First-principles data

With r²SCAN+rVV10 shifted to the HSE06 gap, we obtain for TaCu<sub>2</sub>LiSe<sub>4</sub> (space group P-42m) a refractive index at 589 nm (across c) of 2.70 and a refractive index at 589 nm (along c) of 2.45.
Calculations on NiAsP (space group Pmn2<sub>1</sub>) with r²SCAN yield a mean Bader basin volume (Ni) of 11.0 Å³, a mean Bader basin volume (As) of 17.4 Å³ and a mean Bader basin volume (P) of 16.5 Å³.
With r²SCAN+rVV10, we obtain for In2SeS (space group R3m) a bulk modulus of 37 GPa.
Calculations on Pt<sub>6</sub>Sm<sub>2</sub>P<sub>3</sub> (space group I4<sub>1</sub>/amd) with r²SCAN yield an energy of formation of -1.10 eV/atom.
Calculations on Al<sub>2</sub>NiCa (space group Cmcm) with r²SCAN yield a plasma frequency of 4.63 eV, a rms Fermi velocity of 5.83 ×10⁵ m/s, a resistivity times mean free path of 13.9 ×10⁻¹⁶ Ω m², a lowest plasma frequency of 3.77 eV, a highest plasma frequency of 5.13 eV and a resistivity times mean free path along best axis of 11.8 ×10⁻¹⁶ Ω m².
Calculations on Rh<sub>5</sub>Ni<sub>2</sub>Mn (space group I4/mmm) with r²SCAN (remark: metallic, and in good metals electrons carry most of the heat) yield a bulk over shear modulus of 1.98, a longitudinal sound speed of 5.85 km/s, a transverse sound speed of 3.21 km/s, a mean sound speed of 3.58 km/s, a Debye temperature of 453 K and a minimum lattice thermal conductivity of 1.2 W/(m K).
With r²SCAN, we obtain for Ba2Pt4AgSn3 (space group P-4m2) a resistivity times mean free path along worst axis of 34.1 ×10⁻¹⁶ Ω m².
With r²SCAN+U, we obtain for copper(I) dichromate (space group C2/c) a field gradient Vzz (Cu) of 12.4 ×10²¹ V/m², a field gradient's asymmetry (Cu) of 0.98, a quadrupole coupling size (Cu) of 65.8 MHz, a highest NQR line (Cu) of 37.8 MHz, a field gradient Vzz (Cr) of -5.59 ×10²¹ V/m² and a field gradient's asymmetry (Cr) of 0.26.